First-principles data

r2SCAN meta-GGA gives a neutral C-site vacancy (V(C)) (site 2 of 2) in hexagonal zirconium aluminum carbide (Zr4AlC3) (#194) (48-atom host supercell) an avg. 1NN radial relaxation around the defect (+ outward, − inward) of 0.084 Å and a maximum host-atom displacement of 0.090 Å.

r2SCAN meta-GGA gives a neutral Au-site vacancy (V(Au)) (12-fold site) in orthorhombic Au-Ag-In compound Au8AgIn2 (#71) (33-atom host supercell) an avg. 1NN radial relaxation around the defect (+ outward, − inward) of -0.062 Å and a maximum host-atom displacement of 0.160 Å.

r2SCAN meta-GGA gives a neutral Cu-on-In antisite (Cu(In)) in tetragonal Nb-Cu-In compound NbCuIn2 (#123) (32-atom host supercell) an avg. 1NN radial relaxation around the defect (+ outward, − inward) of -0.081 Å and a maximum host-atom displacement of 0.136 Å.

r2SCAN meta-GGA gives a neutral Sr-site vacancy (V(Sr)) in monoclinic strontium calcium yttrium selenide (SrCa2YSe4) (#10) (32-atom host supercell) an avg. 1NN radial relaxation around the defect (+ outward, − inward) of -0.011 Å and a maximum host-atom displacement of 0.092 Å.

r2SCAN meta-GGA gives a neutral Mo-on-Ta antisite (Mo(Ta)) (next to 8 Ta) in triclinic Ta-Mo compound Ta7Mo (#2) (32-atom host supercell) an avg. 1NN radial relaxation around the defect (+ outward, − inward) of -0.050 Å and a maximum host-atom displacement of 0.074 Å.

r2SCAN meta-GGA predicts that a neutral K vacancy in Rb3KAg2P2 (Pm) (32-atom cell) has an avg. 1NN radial relaxation around the defect (+ outward, − inward) of -0.048 Å and a maximum host-atom displacement of 0.563 Å.

r2SCAN meta-GGA gives a neutral Ni-site vacancy (V(Ni)) (next to 12 Ni) in cubic Ta-Ni compound TaNi7 (#225) (32-atom host supercell) an avg. 1NN radial relaxation around the defect (+ outward, − inward) of -0.015 Å and a maximum host-atom displacement of 0.015 Å.

r2SCAN meta-GGA gives a neutral C-site vacancy (V(C)) (next to 6 Sc) in tetragonal BC3Sc3 (#123) (28-atom host supercell) an avg. 1NN radial relaxation around the defect (+ outward, − inward) of 0.095 Å and a maximum host-atom displacement of 0.106 Å.